Simulation summary

The (102) surface of Cu2MgSi2 (space group I4/mmm) was studied in PBEsol, where its surface energy equals 1.19 J/m^2.
The (100) surface of radium nitrate (space group P2_1/m) was studied in r²SCAN+rVV10, where its surface energy equals 0.24 J/m^2.
Within r2SCAN, the (01-15) surface of RbGd2H2S2 (space group R-3m) is found to have a surface energy of 0.47 J/m^2.
The (20-25) surface of Zr2WOs3 (space group R-3m) was studied in r2SCAN, where its surface energy equals 2.76 J/m^2.